Calculated properties

Compound & Space group & Method & Result \\
\hline
Zr4SiC2 & Cmcm & r2SCAN & phonon-limited resistivity at 300 K along the most conductive direction (r2SCAN) 34.31 uOhm cm; ratio of the largest to the smallest principal resistivity calculated with r2SCAN 1.88; r2SCAN electron-phonon resistivity at 77 K in the Ziman approximation 4.71 uOhm cm; temperature coefficient of the phonon-limited resistivity at 300 K in r2SCAN 0.419 % per K; r2SCAN Drude scattering time τ at 300 K 10.4 fs; intraband plasma energy at the r2SCAN level 3.17 eV \\
Ni$_{3}$PtSi$_{4}$ & No. 11 & r2SCAN & phonon-limited resistivity at 300 K along the most conductive direction (r2SCAN) 14.04 uOhm cm \\
Pd$_{4}$Sn & No. 87 & r2SCAN & phonon-limited resistivity at 300 K along the most conductive direction (r2SCAN) 5.33 uOhm cm; ratio of the largest to the smallest principal resistivity calculated with r2SCAN 1.04; r2SCAN electron-phonon resistivity at 77 K in the Ziman approximation 1.00 uOhm cm; temperature coefficient of the phonon-limited resistivity at 300 K in r2SCAN 0.352 % per K; r2SCAN Drude scattering time τ at 300 K 24.3 fs; intraband plasma energy at the r2SCAN level 6.06 eV \\
ZrNb$_{3}$C$_{4}$ & No. 166 & r2SCAN & phonon-limited resistivity at 300 K along the most conductive direction (r2SCAN) 34.51 uOhm cm \\
La$_{3}$Au$_{4}$Si$_{4}$ & No. 71 & r2SCAN & phonon-limited resistivity at 300 K along the most conductive direction (r2SCAN) 38.03 uOhm cm \\
cubic BaNbO$_{3}$ & - & r2SCAN & phonon-limited resistivity at 300 K along the most conductive direction (r2SCAN) 9.94 uOhm cm; ratio of the largest to the smallest principal resistivity calculated with r2SCAN 1.00; r2SCAN electron-phonon resistivity at 77 K in the Ziman approximation 0.51 uOhm cm; temperature coefficient of the phonon-limited resistivity at 300 K in r2SCAN 0.504 % per K; r2SCAN Drude scattering time τ at 300 K 22.6 fs; intraband plasma energy at the r2SCAN level 4.67 eV \\
Sn$_{4}$As$_{3}$ & No. 166 & r2SCAN & phonon-limited resistivity at 300 K along the most conductive direction (r2SCAN) 19.08 uOhm cm; ratio of the largest to the smallest principal resistivity calculated with r2SCAN 2.06; r2SCAN electron-phonon resistivity at 77 K in the Ziman approximation 4.41 uOhm cm; temperature coefficient of the phonon-limited resistivity at 300 K in r2SCAN 0.349 % per K; r2SCAN Drude scattering time τ at 300 K 8.6 fs; intraband plasma energy at the r2SCAN level 4.98 eV \\
Ag6ZnSn & Amm2 & r2SCAN & phonon-limited resistivity at 300 K along the most conductive direction (r2SCAN) 7.48 uOhm cm \\
MgB & No. 166 & r2SCAN & phonon-limited resistivity at 300 K along the most conductive direction (r2SCAN) 5.02 uOhm cm \\
Y2RhSi & Amm2 & r2SCAN & phonon-limited resistivity at 300 K along the most conductive direction (r2SCAN) 56.24 uOhm cm; ratio of the largest to the smallest principal resistivity calculated with r2SCAN 2.75; r2SCAN electron-phonon resistivity at 77 K in the Ziman approximation 14.45 uOhm cm; temperature coefficient of the phonon-limited resistivity at 300 K in r2SCAN 0.352 % per K; r2SCAN Drude scattering time τ at 300 K 7.7 fs; intraband plasma energy at the r2SCAN level 2.91 eV \\
YCuIn2 & I4/mmm & r2SCAN & phonon-limited resistivity at 300 K along the most conductive direction (r2SCAN) 13.05 uOhm cm \\
CaCu$_{4}$Al$_{8}$ & No. 139 & r2SCAN & phonon-limited resistivity at 300 K along the most conductive direction (r2SCAN) 9.91 uOhm cm; ratio of the largest to the smallest principal resistivity calculated with r2SCAN 1.06; r2SCAN electron-phonon resistivity at 77 K in the Ziman approximation 1.14 uOhm cm; temperature coefficient of the phonon-limited resistivity at 300 K in r2SCAN 0.392 % per K; r2SCAN Drude scattering time τ at 300 K 22.5 fs; intraband plasma energy at the r2SCAN level 4.60 eV \\
Zr6ZnBi2 & P-62m & r2SCAN & phonon-limited resistivity at 300 K along the most conductive direction (r2SCAN) 21.25 uOhm cm; ratio of the largest to the smallest principal resistivity calculated with r2SCAN 4.31; r2SCAN electron-phonon resistivity at 77 K in the Ziman approximation 7.31 uOhm cm; temperature coefficient of the phonon-limited resistivity at 300 K in r2SCAN 0.357 % per K; r2SCAN Drude scattering time τ at 300 K 17.1 fs; intraband plasma energy at the r2SCAN level 2.57 eV \\
Zr2NiGa3 & Cm & r2SCAN & phonon-limited resistivity at 300 K along the most conductive direction (r2SCAN) 30.22 uOhm cm; ratio of the largest to the smallest principal resistivity calculated with r2SCAN 1.74; r2SCAN electron-phonon resistivity at 77 K in the Ziman approximation 6.79 uOhm cm; temperature coefficient of the phonon-limited resistivity at 300 K in r2SCAN 0.358 % per K; r2SCAN Drude scattering time τ at 300 K 10.9 fs; intraband plasma energy at the r2SCAN level 3.29 eV \\
CdI2-type TiTe$_{2}$ & - & r2SCAN & phonon-limited resistivity at 300 K along the most conductive direction (r2SCAN) 62.58 uOhm cm; ratio of the largest to the smallest principal resistivity calculated with r2SCAN 7.56; r2SCAN electron-phonon resistivity at 77 K in the Ziman approximation 15.24 uOhm cm; temperature coefficient of the phonon-limited resistivity at 300 K in r2SCAN 0.354 % per K; r2SCAN Drude scattering time τ at 300 K 9.8 fs; intraband plasma energy at the r2SCAN level 2.38 eV \\
Ho$_{2}$Rh$_{5}$B$_{4}$ & No. 69 & r2SCAN & phonon-limited resistivity at 300 K along the most conductive direction (r2SCAN) 38.75 uOhm cm \\
Zr$_{4}$BN & No. 119 & r2SCAN & phonon-limited resistivity at 300 K along the most conductive direction (r2SCAN) 49.86 uOhm cm; ratio of the largest to the smallest principal resistivity calculated with r2SCAN 1.60; r2SCAN electron-phonon resistivity at 77 K in the Ziman approximation 7.32 uOhm cm; temperature coefficient of the phonon-limited resistivity at 300 K in r2SCAN 0.407 % per K; electron momentum relaxation time at 300 K (Drude model) 7.59 fs; intraband plasma energy at the r2SCAN level 3.36 eV \\
Hf4ZrC4 & C2/m & r2SCAN & phonon-limited resistivity at 300 K along the most conductive direction (r2SCAN) 13.92 uOhm cm; ratio of the largest to the smallest principal resistivity calculated with r2SCAN 2.71; r2SCAN electron-phonon resistivity at 77 K in the Ziman approximation 1.79 uOhm cm; temperature coefficient of the phonon-limited resistivity at 300 K in r2SCAN 0.471 % per K; r2SCAN Drude scattering time τ at 300 K 19.1 fs; intraband plasma energy at the r2SCAN level 3.66 eV \\
Zr$_{6}$N & No. 148 & r2SCAN & phonon-limited resistivity at 300 K along the most conductive direction (r2SCAN) 62.94 uOhm cm; ratio of the largest to the smallest principal resistivity calculated with r2SCAN 1.74; r2SCAN electron-phonon resistivity at 77 K in the Ziman approximation 13.03 uOhm cm; temperature coefficient of the phonon-limited resistivity at 300 K in r2SCAN 0.368 % per K; electron momentum relaxation time at 300 K (Drude model) 9.5 fs; intraband plasma energy at the r2SCAN level 2.43 eV \\
HfZr4C5 & I4/mmm & r2SCAN & phonon-limited resistivity at 300 K along the most conductive direction (r2SCAN) 18.27 uOhm cm \\
Zr$_{5}$O$_{2}$N & No. 15 & r2SCAN & phonon-limited resistivity at 300 K along the most conductive direction (r2SCAN) 92.96 uOhm cm \\
Sr$_{2}$Rh$_{6}$P$_{5}$ & No. 139 & r2SCAN & phonon-limited resistivity at 300 K along the most conductive direction (r2SCAN) 26.88 uOhm cm \\
Zr6CoAs2 & P-62m & r2SCAN & phonon-limited resistivity at 300 K along the most conductive direction (r2SCAN) 31.19 uOhm cm \\
DyIr2Si2 & P4/nmm & r2SCAN & phonon-limited resistivity at 300 K along the most conductive direction (r2SCAN) 31.40 uOhm cm \\